First-principles data

PBE+D3(BJ) run on beta-GaSe, two-dimensional structure, 1L finished: cleavage energy E_cl = 0.30 J/m²